Calculated properties

HSE06 run on α-alumina, (H_i–V_Al) defect complex, charge -1, spin 1/2, about C1 symmetry, nucleus: O with 4 Al at 1.86 to 2.08 Å, 2.29 Å from the atom with the most spin finished: principal component of A(¹⁷O) with the smallest absolute value = -9.12 MHz, ¹⁷O HFC principal value Aii (second largest in magnitude) = -9.32 MHz, ¹⁷O A-tensor eigenvalue of largest magnitude = -84.7 MHz, core correction A1c to the ¹⁷O Fermi-contact hyperfine coupling = 20.6 MHz
HSE06 run on alpha-quartz silica in P3221, no. 154, (F_i–F_O) defect complex, charge -1, spin 1/2, about C1 symmetry, nucleus: O with 2 Si at 1.60 to 1.65 Å, 1.65 Å from the atom with the most spin (remark: this charge is never the stable one) finished: principal component of A(¹⁷O) with the smallest absolute value = -43.5 MHz, ¹⁷O HFC principal value Aii (second largest in magnitude) = -45.0 MHz, ¹⁷O A-tensor eigenvalue of largest magnitude = -91.9 MHz, core correction A1c to the ¹⁷O Fermi-contact hyperfine coupling = 11.9 MHz
HSE06 run on monoclinic HfO2 in P21/c, As on Hf's site, charge -2, spin 1/2, about C1 symmetry, nucleus: O with 1 As at 1.86 Å and 2 Hf at 2.02 to 2.16 Å, 1.86 Å from the atom with the most spin (remark: this charge is never the stable one) finished: principal component of A(¹⁷O) with the smallest absolute value = -0.09 MHz, ¹⁷O HFC principal value Aii (second largest in magnitude) = -0.22 MHz, ¹⁷O A-tensor eigenvalue of largest magnitude = -26.1 MHz, core correction A1c to the ¹⁷O Fermi-contact hyperfine coupling = 6.39 MHz